| formula | case | functional | remark | log10 of an upper bound on the high-pressure-limit rate coefficient in cm³ molecule⁻¹ s⁻¹ at 100 °C | log10 of an upper bound on the high-pressure-limit rate coefficient in cm³ molecule⁻¹ s⁻¹ at 200 °C | log10 of an upper bound on the high-pressure-limit rate coefficient in cm³ molecule⁻¹ s⁻¹ at 300 °C | log10 of an upper bound on the high-pressure-limit rate coefficient in cm³ molecule⁻¹ s⁻¹ at 400 °C |
|---|---|---|---|---|---|---|---|
| gas-phase OA reaction Rh(C2H4)(acac) + GeH4 ⟶ RhH(C2H4)(GeH3)(acac) | acac: acetylacetonate | collision theory for hard spheres 5 Å across | not checked against measurements; no saddle was found, and the real rate may be far lower; may be far slower at low pressure | -9.5 | -9.5 | -9.4 | -9.4 |
| gas-phase silylation reaction YCl3 + SiH2Cl2 → Y(SiHCl2)Cl2 + HCl | - | collision-limit rate theory on CCSD(T)//ωB97X-D3(BJ) | not checked against measurements; no saddle was found, and the real rate may be far lower; a species has a lower isomer; an atom bridges the metal and another atom in the product | -31.3 | -26.7 | -23.7 | -21.6 |
| gas-phase ligand exchange ScCp2Cl + AlH3 → ScHCpCl + AlH2Cp | - | collision-limit rate theory on ωB97M-V//ωB97X-D3(BJ) | not checked against measurements; no saddle was found, and the real rate may be far lower; the pair may be trapped as a complex | -25.7 | -21.8 | -19.2 | -17.4 |
| gas-phase ligand exchange between ScHBr2 and AlH3 to form ScH2Br and AlH2Br | - | collision-limit rate theory on CCSD(T)//ωB97X-D3(BJ) | not checked against measurements; no saddle was found, and the real rate may be far lower; the pair may be trapped as a complex | -18.8 | -16.6 | -15.1 | -14.1 |
| the gas-phase protolysis SnCl2 + HN(CH3)2 → Sn(N(CH3)2)Cl + HCl | - | collision-limit rate theory on ωB97M-V//ωB97X-D3(BJ) | this method missed its lab check on rates; no saddle was found, and the real rate may be far lower | -20.9 | -18.7 | -17.2 | -16.2 |
| gas-phase ligand exchange between NbH3Cl2 and BH3 to form NbH4Cl and BH2Cl | - | collision-limit rate theory on ωB97M-V//ωB97X-D3(BJ) | not checked against measurements; no saddle was found, and the real rate may be far lower; the pair may be trapped as a complex | -23.4 | -20.1 | -18.0 | -16.5 |
| gas-phase ligand exchange between Ti(CH3)3I and Al(CH3)3 to form Ti(CH3)4 and Al(CH3)2I | - | collision-limit rate theory on PW6B95-D3(BJ)//ωB97X-D3(BJ) | not checked against measurements; no saddle was found, and the real rate may be far lower | -13.8 | -12.8 | -12.1 | -11.7 |
| gas-phase ligand exchange between Zr(CH3)2Cl2 and Al(CH3)3 to form Zr(CH3)3Cl and Al(CH3)2Cl | - | collision-limit rate theory on CCSD(T)//ωB97X-D3(BJ) | not checked against measurements; no saddle was found, and the real rate may be far lower | -14.2 | -13.0 | -12.2 | -11.7 |
| gas-phase reaction Al(CH3O)Cl2 + CH3OH → Al(CH3O)2Cl + HCl | - | collision-limit rate theory on PW6B95-D3(BJ)//ωB97X-D3(BJ) | the same calculation in ωB97M-V missed its lab check on rates; no saddle was found, and the real rate may be far lower; the pair may be trapped as a complex | -13.5 | -12.9 | -12.5 | -12.2 |
| gas-phase ligand exchange between TiH2Br2 and SiH4 to form TiH3Br and SiH3Br | - | collision-limit rate theory on CCSD(T)//ωB97X-D3(BJ) | not checked against measurements; no saddle was found, and the real rate may be far lower; the pair may lose H2 instead | -27.9 | -23.8 | -21.1 | -19.2 |
| gas-phase protolysis Hf(N(CH3)2)3Cp + HCl → Hf(N(CH3)2)2CpCl + HN(CH3)2 | - | collision theory for hard spheres 5 Å across | not checked against measurements; no saddle was found, and the real rate may be far lower | -9.4 | -9.4 | -9.3 | -9.3 |
| InCl3 + CH3CH(CH3)OH → In(CH3CH(CH3)O)Cl2 + HCl (protonolysis, gas phase) | - | collision-limit rate theory on ωB97M-V//ωB97X-D3(BJ) | this method missed its lab check on rates; no saddle was found, and the real rate may be far lower | -21.1 | -18.9 | -17.5 | -16.5 |